First-principles data

Q: What does RPBE give for (20-25)[1-210] STGB in hcp Zr (remark: the same calculation in r2SCAN missed its lab check; may depend on the cell's size)?
A: The grain boundary energy is 0.486 J m⁻².